Simulation summary

Compound; Space group; Theory; Result
Ag2SiO3; P212121; r2SCAN; "rms displacement at 298 K (O, a) 0.111 Å; rms displacement at 298 K (O, b) 0.111 Å; rms displacement at 298 K (O, c) 0.114 Å"
triclinic potassium orthogermanate; P-1, #2; r2SCAN; "rms displacement at 298 K (O, a) 0.136 Å; rms displacement at 298 K (O, b) 0.134 Å; rms displacement at 298 K (O, c) 0.145 Å"
monoclinic La4N2S3; C2/m, #12; r2SCAN+rVV10; "rms displacement at 298 K (S, a) 0.096 Å; rms displacement at 298 K (S, b) 0.087 Å; rms displacement at 298 K (S, c) 0.093 Å"
Co2AlO4; Imma; r2SCAN+U; "rms displacement at 298 K (O, a) 0.062 Å; rms displacement at 298 K (O, b) 0.063 Å; rms displacement at 298 K (O, c) 0.063 Å"
gamma-lithium thiophosphate; -; r2SCAN; "rms displacement at 298 K (S, a) 0.127 Å; rms displacement at 298 K (S, b) 0.130 Å; rms displacement at 298 K (S, c) 0.130 Å"
monoclinic MnPSe4; C2/m, #12; r2SCAN+rVV10; "rms displacement at 298 K (Se, a) 0.104 Å; rms displacement at 298 K (Se, b) 0.088 Å; rms displacement at 298 K (Se, c) 0.092 Å"
orthorhombic lanthanum titanium trioxide; Pnma, #62; r2SCAN+U; "rms displacement at 298 K (La, a) 0.080 Å; rms displacement at 298 K (La, b) 0.076 Å; rms displacement at 298 K (La, c) 0.074 Å; rms displacement at 298 K (Ti, a) 0.064 Å; rms displacement at 298 K (Ti, b) 0.061 Å; rms displacement at 298 K (Ti, c) 0.060 Å"
orthorhombic Sr2HfS4; Pbam, #55; r2SCAN+rVV10; "rms displacement at 298 K (Sr, a) 0.089 Å; rms displacement at 298 K (Sr, b) 0.117 Å; rms displacement at 298 K (Sr, c) 0.083 Å; rms displacement at 298 K (Hf, a) 0.108 Å; rms displacement at 298 K (Hf, b) 0.085 Å; rms displacement at 298 K (Hf, c) 0.111 Å"
trigonal neodymium dioxymonocyanamide; P-3m1, #164; r2SCAN; "rms displacement at 298 K (N, c) 0.082 Å; rms displacement at 298 K (N, perpendicular to c) 0.115 Å"
orthorhombic BaLaCuTe2Se; Cmcm, #63; r2SCAN+rVV10; "rms displacement at 298 K (Se, a) 0.101 Å; rms displacement at 298 K (Se, b) 0.104 Å; rms displacement at 298 K (Se, c) 0.086 Å"
orthorhombic Mg14CoVO16; Pmmm, #47; r2SCAN+U; "rms displacement at 298 K (Mg, a) 0.064 Å; rms displacement at 298 K (Mg, b) 0.063 Å; rms displacement at 298 K (Mg, c) 0.064 Å; rms displacement at 298 K (Co, a) 0.059 Å; rms displacement at 298 K (Co, b) 0.061 Å; rms displacement at 298 K (Co, c) 0.059 Å"
tetragonal diplatinum silicide; -; r2SCAN; "rms displacement at 298 K (Pt, c) 0.074 Å; rms displacement at 298 K (Pt, perpendicular to c) 0.061 Å; rms displacement at 298 K (Si, c) 0.071 Å; rms displacement at 298 K (Si, perpendicular to c) 0.072 Å"
MgFeCrO4; Imma; r2SCAN+U; "rms displacement at 298 K (Cr, a) 0.060 Å; rms displacement at 298 K (Cr, b) 0.055 Å; rms displacement at 298 K (Cr, c) 0.058 Å; rms displacement at 298 K (O, a) 0.070 Å; rms displacement at 298 K (O, b) 0.068 Å; rms displacement at 298 K (O, c) 0.069 Å"
tetragonal Ba5Bi3O; I4/mcm, #140; r2SCAN+rVV10; "rms displacement at 298 K (Ba, c) 0.138 Å; rms displacement at 298 K (Ba, perpendicular to c) 0.122 Å; rms displacement at 298 K (Bi, c) 0.122 Å; rms displacement at 298 K (Bi, perpendicular to c) 0.113 Å; rms displacement at 298 K (O, c) 0.106 Å; rms displacement at 298 K (O, perpendicular to c) 0.123 Å"
orthorhombic Co7O2(AsO6)(AsO4); Imma, #74; r2SCAN+U; "rms displacement at 298 K (O, a) 0.078 Å; rms displacement at 298 K (O, b) 0.074 Å; rms displacement at 298 K (O, c) 0.078 Å"
Sr2Ca2Sb2O; I4/mmm; r2SCAN+rVV10; "rms displacement at 298 K (Sr, c) 0.102 Å; rms displacement at 298 K (Sr, perpendicular to c) 0.098 Å; rms displacement at 298 K (Ca, c) 0.097 Å; rms displacement at 298 K (Ca, perpendicular to c) 0.087 Å; rms displacement at 298 K (Sb, c) 0.087 Å; rms displacement at 298 K (Sb, perpendicular to c) 0.088 Å"
CaMg2MnSe4; I4/mmm; r2SCAN; "rms displacement at 298 K (Se, c) 0.091 Å; rms displacement at 298 K (Se, perpendicular to c) 0.097 Å"
orthorhombic La2OSe2; Pnma, #62; r2SCAN+rVV10; "rms displacement at 298 K (La, a) 0.098 Å; rms displacement at 298 K (La, b) 0.084 Å; rms displacement at 298 K (La, c) 0.087 Å; rms displacement at 298 K (O, a) 0.092 Å; rms displacement at 298 K (O, b) 0.090 Å; rms displacement at 298 K (O, c) 0.092 Å"
tetragonal zircon bismuth vanadate; I4_1/amd, #141; r2SCAN; "rms displacement at 298 K (Bi, c) 0.089 Å; rms displacement at 298 K (Bi, perpendicular to c) 0.106 Å; rms displacement at 298 K (V, c) 0.063 Å; rms displacement at 298 K (V, perpendicular to c) 0.087 Å; rms displacement at 298 K (O, c) 0.101 Å; rms displacement at 298 K (O, perpendicular to c) 0.124 Å"
tetragonal Sn3Ge; P-4m2, #115; r2SCAN; "rms displacement at 298 K (Sn, c) 0.108 Å; rms displacement at 298 K (Sn, perpendicular to c) 0.111 Å; rms displacement at 298 K (Ge, c) 0.110 Å; rms displacement at 298 K (Ge, perpendicular to c) 0.108 Å"
trigonal CoInTeO6; P312, #149; r2SCAN+U; "rms displacement at 298 K (Co, c) 0.059 Å; rms displacement at 298 K (Co, perpendicular to c) 0.049 Å; rms displacement at 298 K (In, c) 0.058 Å; rms displacement at 298 K (In, perpendicular to c) 0.062 Å; rms displacement at 298 K (Te, c) 0.056 Å; rms displacement at 298 K (Te, perpendicular to c) 0.048 Å"
tetragonal ZnInAlS4; I-4, #82; r2SCAN; "rms displacement at 298 K (S, c) 0.104 Å; rms displacement at 298 K (S, perpendicular to c) 0.104 Å"
AgGa5Se8; C2; r2SCAN; "rms displacement at 298 K (Se, a) 0.110 Å; rms displacement at 298 K (Se, b) 0.109 Å; rms displacement at 298 K (Se, c) 0.109 Å"
orthorhombic Ba3CaSe4; Cmmm, #65; r2SCAN+rVV10; "rms displacement at 298 K (Ba, a) 0.101 Å; rms displacement at 298 K (Ba, b) 0.102 Å; rms displacement at 298 K (Ba, c) 0.098 Å; rms displacement at 298 K (Ca, a) 0.112 Å; rms displacement at 298 K (Ca, b) 0.112 Å; rms displacement at 298 K (Ca, c) 0.119 Å"